DFT results

[PET-MAD-S 1.6 (machine-learned potential)] In6SbAs2P3 (space group P31m), -1% biaxial strain in the (0001) plane: wavenumber of the lowest-lying optical phonon at the Brillouin zone centre (negative if imaginary) = 48.53 cm^-1
[r2SCAN+rVV10] InSSbTe₂ (space group No. 160): wavenumber of the lowest-lying optical phonon at the Brillouin zone centre (negative if imaginary) = 32.89 cm^-1
[EAM (force field)] B2 AuMg, [001] axis strained uniaxially by +2.4%: wavenumber of the lowest-lying optical phonon at the Brillouin zone centre (negative if imaginary) = 252.3 cm^-1
[MACE-MPA-0 (machine-learned potential)] CoCu₂Pd₃Sn₆ (space group No. 164): wavenumber of the lowest-lying optical phonon at the Brillouin zone centre (negative if imaginary) = 43.45 cm^-1
[r2SCAN+D3(BJ)] KLiSe (space group No. 129), [100] axis strained uniaxially by +0.8%: wavenumber of the lowest-lying optical phonon at the Brillouin zone centre (negative if imaginary) = 93.84 cm^-1, mean electronic dielectric constant ε∞ = 3.724, n_avg (long-wavelength limit, mean over directions) = 1.930
[GFN1-xTB (tight binding)] GeSi3 (space group C2), -3% biaxial strain in the (001) plane: wavenumber of the lowest-lying optical phonon at the Brillouin zone centre (negative if imaginary) = 65.31 cm^-1
[vdW-DF2] Ge₂HfSn (space group No. 160): wavenumber of the lowest-lying optical phonon at the Brillouin zone centre (negative if imaginary) = 31.37 cm^-1
[SevenNet-l3i5 (machine-learned potential)] antifluorite Li₂O, biaxially strained by +3.6% in the (001) plane, cell otherwise fixed: wavenumber of the lowest-lying optical phonon at the Brillouin zone centre (negative if imaginary) = 308.2 cm^-1
[GGA-PBEsol] CdBr2, sheet: wavenumber of the lowest-lying optical phonon at the Brillouin zone centre (negative if imaginary) = 74.86 cm^-1
[LDA] SnGeTe4 (space group Cmc21): wavenumber of the lowest-lying optical phonon at the Brillouin zone centre (negative if imaginary) = 21.72 cm^-1
[PET-OMat-S (machine-learned potential)] AgAl₄Ni₂Ru (space group No. 123): wavenumber of the lowest-lying optical phonon at the Brillouin zone centre (negative if imaginary) = 95.11 cm^-1
[PET-OMat-S (machine-learned potential)] GeNiPdSi (space group No. 6): wavenumber of the lowest-lying optical phonon at the Brillouin zone centre (negative if imaginary) = 104.0 cm^-1